Computed values

A substitutional Cu impurity at the Ga site (Cu_Ga) in alpha-gallium sesquioxide (space group No. 167) (charge state 0, 2 unpaired spins, defect concentration 1e20 cm⁻³, isotropic average) was studied in HSE06 (partly with r2SCAN force constants) + T-matrix and Boltzmann transport (remark: the same calculation in r2SCAN missed its lab check; leaves out scattering by the defect's spin or reorientation), where its drop in κ_lat at T = 300 K equals 1.4 % and its added lattice thermal resistivity Δ(1/κ_L) at 300 K equals 0.94 m K/kW. Ga on Mg's site next to Ti on Mg's site in MgO (space group Fm-3m) (charge 0, spin 1/2, about C2v symmetry, nucleus: Mg with 6 O at 2.01 to 2.12 Å, 5.0 Å from the atom with the most spin, mean of 2 alike) was studied in PBEsol on HSE06 geometries (remark: this charge is never the stable one), where its ²⁵Mg nuclear quadrupole coupling constant equals -4.71 MHz and its spin density integrated over the atom's Voronoi cell equals -0.001 electrons. Within RPBE//r2SCAN+rVV10, the etch step (*Ge)2GeI2 → the surface without it + GeI2(g) (GeI2 leaving; once the site has reacted with 1 HI) on Ge(100)-(2×1), with one H on each dimer atom (1.28 nm² cell) (remark: r2SCAN+rVV10 missed its lab check on desorption) is found to have a ΔE for the reaction giving separated products of 0.41 eV and a desorption energy of the gas-phase product of -0.28 eV. CH3CH2CH2C on Al/Ru-terminated RuAl(110) was studied in rev-vdW-DF2, where its d(C_ads–Ru_surf), shortest equals 1.93 Å, its d(C_ads–Al_surf), shortest equals 2.48 Å and its d_max(C-C) within the adsorbate equals 1.54 Å. Within RPBE at r2SCAN's lattice, the P–N complex (P_Si–N_O) in zircon-type ZrSiO4 (charge 0, Cs symmetry, local vibrational mode: the 2nd highest of 2, in a phonon gap) (remark: its lab check passed, but had no case like this; may lie within the host's longitudinal optical band) is found to have a wave number within the harmonic approximation of 680 cm^-1. a regular Si-Si bond near the SiO2/Si(001) interface (model 2) (1.9 Å into the Si from interface 1, total charge 0, reaction: Si-Si + HF → Si-F + H-Si) was studied in r²SCAN (remark: one path at one site in one model; an end point may not be fully relaxed; the reactants have a lower arrangement; not checked against measurements), where its energy of the initial state with respect to the neutral site plus free HF equals -0.11 eV. gaseous ZrPh(OMe)3 (name: trimethoxo(phenyl)zirconium) was studied in G0W0@ωB97X-D3(BJ)//ωB97X-D3(BJ) (remark: not checked against measurements), where its binding energy of the occupied level numbered 1 from the HOMO, degenerate sets counted once equals 8.7 eV, its binding energy of the occupied level numbered 2 from the HOMO, degenerate sets counted once equals 9.0 eV, its binding energy of the occupied level numbered 3 from the HOMO, degenerate sets counted once equals 10.2 eV, its binding energy of the occupied level numbered 4 from the HOMO, degenerate sets counted once equals 10.6 eV, its binding energy of the occupied level numbered 5 from the HOMO, degenerate sets counted once equals 11.1 eV and its binding energy of the occupied level numbered 6 from the HOMO, degenerate sets counted once equals 11.6 eV. The Zn–La complex (Zn_Al–La_Al) in α-aluminum(III) oxide (charge -1, atom: Zn with 6 O at 1.91 to 2.27 Å, part of the defect) was studied in r2SCAN ΔSCF (remark: such values missed their lab check, which had only other elements), where its Zn 2p BE shift referenced to the zinc-on-aluminum defect with charge -1 equals 0.13 eV, its Zn 2p initial-state CLS vs. Zn_Al (q = -1) equals 0.18 eV and its final-state screening term in ΔE_B(Zn 2p) relative to Zn_Al(q = -1) equals -0.05 eV. Within optB88-vdW on rev-vdW-DF2 geometries, an ordered monolayer of the phosphonic acid C18H39O3P (R-PO(OH)2 → RPO3* + H2, R = octadecyl) on bare (111)-oriented aluminum surface (4.15 molecules per square nanometre, with 2 in the computational cell) (remark: not checked against measurements; noisy by about 0.05 eV) is found to have a substrate work function before coating of 4.21 eV. Within BEEF-vdW on rev-vdW-DF2 geometries, an ordered monolayer of the amine C10H6F17N (R-NH2 → RNH2*, R = 1H,1H,2H,2H-perfluorodecyl) on clean (10-10) facet of AlN (3.24 molecules per square nanometre, with 1 in the computational cell) (remark: not checked against measurements; protons moved, so the layer isn't quite the equation's product) is found to have a per-molecule reaction energy ΔE_r (from the uncoated surface and gaseous reactant, ΔE_r < 0 favorable) of -3.19 eV. Interstitial H (charge -1) in amorphous In-Ga-Zn-O (In:Ga:Zn = 1:1:2) was studied in r²SCAN (remark: not checked against measurements; a learned potential made the glass; with the core hole its sign may differ; some sites include a lasting rearrangement of the glass; most sites probably have a lower form), where its 1σ spread of the initial-state O 1s core-level shift over 33 defect sites, each averaged over all O within 4 Å of the defect, referenced to the same atoms without the defect equals 0.11 eV. Within ωB97M-V/SMD//B3LYP-D4, HF/HCl attack on the Si–O bond of Si(NH2)(OH)2–OSiH3 (SiON cluster model) in water (3 additional explicit water molecules, 1 M preassociated etchant, associative pathway) (remark: this method missed its lab check) is found to have a ΔG_RC relative to isolated reactants (T = 25 °C) of -28.6 kJ mol⁻¹, a G(TS1) − G(separated reactants) for Si–F formation at 25 °C of -15.4 kJ mol⁻¹, a free energy of intermediate 1 (adduct) at 25 °C with respect to the separated reactants of -51.9 kJ mol⁻¹, a relative free energy of the second transition structure (H transfer) at 25 °C, with the sum of the isolated reactants set to zero of -28.9 kJ mol⁻¹, a free energy of intermediate 2 (an adduct) with respect to the isolated reactants at 25 °C of -29.1 kJ mol⁻¹ and a TS3 free energy vs. free reactants (Si-O bond rupture, 25 °C) of -16.0 kJ mol⁻¹. Within HISS, the H–vacancy complex (H_i–V_O) in hafnium zirconate (HfZrO4) (space group No. 7) (on the O sublattice with 1 Hf and 2 Zr neighbours, average bond length 2.11 Å, total magnetization 0 μB for q = -1 and 1 μB for q = -2, in a metastable structure at q = -1) (remark: such barriers missed their lab check, and real ones can be far lower) is found to have an electron capture barrier E_b (classical, CCD, initial charge state q = -1) of 0.01 eV and a Marcus-theory energy barrier to electron capture, initial charge -1 of 0.02 eV. Within optB88-vdW//rev-vdW-DF2, the reaction Ru(dmpd)2* + O* → Ru(dmpd)* + CH3C(CH2)CHC(CH3)CH2O* on Ru(0001) (dmpd: 2,4-dimethylpentadienyl) (remark: this method puts whole depositions too far uphill) is found to have a reaction energy with each species adsorbed separately of -1.67 eV. Within ωB97M-V/SMD//B3LYP-D4, the reaction of HF with Si(OH)3–OSi(OH)3 (model compound for SiO2) that cleaves the Si–O linkage in aqueous solution (with 4 extra explicit water molecules and 1 M etchant, via an associative route) (remark: this method missed its lab check) is found to have a maximum Gibbs energy rise from the reactants or any minimum to a later transition state at 25 °C of 56.8 kJ mol⁻¹, a log10 of the Eyring rate constant per bond (s⁻¹) at 25 °C and 1 M etchant of 2.8 and an Eyring log(k_2/M⁻¹ s⁻¹) per bond at 25 °C and infinite dilution of 2.8. the MoI4···HN(CH3)2 reactant complex on the gas-phase protonolysis pathway to Mo(N(CH3)2)I3 + HI (spin triplet) was studied in r2SCAN-D4//ωB97X-D3(BJ) (remark: not checked against measurements), where its 298 K enthalpy referenced to the isolated reactants equals -81.9 kJ mol⁻¹.